compound; space group; theory; result
C16H17N5O2; Cc; r²SCAN with spin–orbit coupling; "magnitude of the valence-band spin splitting 0.00 meV; conduction-band spin splitting 0.00 meV"
monoclinic BaAg2SiTe2S2; C2; r²SCAN with spin–orbit coupling; "magnitude of the valence-band spin splitting 0.00 meV; VB spin-splitting coefficient α 0.18 eV Å; conduction-band spin splitting 0.00 meV; spin-splitting coefficient αCB 0.13 eV Å"
SrAcAgS3; Cmcm; r²SCAN with spin–orbit coupling; "magnitude of the valence-band spin splitting 0.00 meV; VB spin-splitting coefficient α 0.00 eV Å; conduction-band spin splitting 0.00 meV; spin-splitting coefficient αCB 0.00 eV Å"
rhombohedral Li2TlLaBr6 (lithium thallium lanthanum bromide); R3; r²SCAN with spin–orbit coupling; "magnitude of the valence-band spin splitting 12 meV; conduction-band spin splitting 10 meV; spin-splitting coefficient αCB 0.06 eV Å"